Q: What does HSE give for a (010)-oriented monoclinic Ba2 Se4 Ti1 surface (space group P2$_{1}$/m) (terminated by Se over Ba$_{2}$TiSe$_{2}$, from the bulk band edges)?
A: The ionization potential (IP) is 6.11 eV.

Q: What does r²SCAN give for the (001) surface of BeZnSi2As4 (space group I-4) (ending in half a plane of As over BeSi, from the bulk band edges)?
A: The ionization potential (IP) is 5.63 eV.

Q: What does HSE give for a (10-10)-oriented trigonal Ag1 Al1 F6 Mg1 surface (space group P-31c) (terminated by Mg (out of MgAl) over 2 F, 2 F, Al (out of MgAl) and 2 F, from the bulk band edges)?
A: The ionization potential (IP) is 6.18 eV.

Task: estimate the r²SCAN result for a (001)-oriented monoclinic Ru1 S1 Sb1 surface (space group P2$_{1}$/c) (terminated by Sb over S, from the bulk band edges).
Answer: ionization potential (IP) 4.93 eV